Simulation summary

* rhombohedral BaBeO2 (space group R-3c): r2SCAN meta-GGA magnetic moment 0.00 μB/atom
* La2HfN3 (space group P4/nmm): r2SCAN meta-GGA magnetic moment 0.00 μB/atom
* cubic TaRu4Al3 (space group Im-3m): r2SCAN meta-GGA magnetic moment 0.00 μB/atom
* Zr3Tl2C2 (space group P63/mmc): DFT (PBEsol) magnetic moment 0.00 μB/atom
* triclinic Ti4Sb2S11 (space group P-1): r2SCAN+rVV10 magnetic moment 0.00 μB/atom
* orthorhombic NbSeS (space group Pnma): r2SCAN+rVV10 (remark: the magnetic order is undecided) magnetic moment 0.28 μB/atom
* monoclinic Rb2GdScO4 (space group P2/c): HSE06 hybrid DFT (remark: the magnetic order is undecided) magnetic moment 0.00 μB/atom
* LiCa2CeSeS3 (space group Pnma): r2SCAN meta-GGA (remark: the magnetic order is undecided) magnetic moment 0.00 μB/atom